1. Si4N2O5 glass, substitutional H impurity at the O site: DFT-HSE06 (remark: this method missed its lab check in oxides; a learned potential made the glass; HSE06 spreads holes too much in silica) site-to-site standard deviation of the vertical transition level (0 → +1) relative to the valence band maximum 0.60 eV, site-to-site standard deviation of the vertical transition level (0 → -1) relative to the valence band maximum 0.44 eV
2. HfSiO4 glass, Al in an interstitial position, site-averaged, E_F at VBM, μ_Al from fcc Al: DFT-r2SCAN (remark: the same calculation in HSE06 failed its lab check; a learned potential made the glass) E_form for charge state +3 -7.92 eV, E_form for charge state +2 -4.85 eV, E_form for charge state +1 -2.08 eV
3. silicon-antimony-selenium glass (27 at.% Si, 10 at.% Sb and 63 at.% Se): r2SCAN with HSE06's shift (remark: a learned potential made the glass; this method failed a lab check: Tauc gap, between like materials) theoretical Tauc-plot optical bandgap 2.064 eV
4. Al37.6Zr2O60.4 glass: r2SCAN+rVV10 (remark: a learned potential made the glass) mass density (ρ) 3.32 g/cm^3
5. gallium-germanium-selenium-sulfur glass (9 at.% Ga, 24 at.% Ge, 6.7 at.% Se and 60.3 at.% S): r2SCAN+D3 (remark: a learned potential made the glass) formation energy -0.329 eV per atom
6. iron-yttrium-silicon-boron glass (60 at.% Fe, 19 at.% Y, 7 at.% Si and 14 at.% B): DFT-r2SCAN (remark: a learned potential made the glass) c_v (harmonic, 100 K) 0.241 J/(g K), c_v (harmonic, 150 K) 0.323 J/(g K), c_v (harmonic, 200 K) 0.369 J/(g K), c_v (harmonic, 250 K) 0.397 J/(g K), c_v (harmonic, 300 K) 0.414 J/(g K), c_v (harmonic, 400 K) 0.435 J/(g K)
7. Al23.9Hf10.5Si6.1O40.5N19 glass: r2SCAN+rVV10 (remark: a learned potential made the glass) average Al Born effective charge Z* 2.83 e, average Hf Born effective charge Z* 4.44 e, average N Born effective charge Z* -2.53 e, average O Born effective charge Z* -2.12 e, average Si Born effective charge Z* 3.26 e
8. Si24.9La10.2O65 glass: a learned potential mass density (ρ) 3.465 g/cm^3, total atomic number density 66.283 atoms/nm³, average cation coordination number 4.839